[r²SCAN] Ga2Ni3Sr (Cmmm): modulus of rigidity = 48 GPa, modulus of elasticity = 125 GPa